KScO2 (10-11) surface in R-3m, rhombohedral, terminated by a half layer of K over O / DFT-r2SCAN / specific surface energy 0.86 J m-2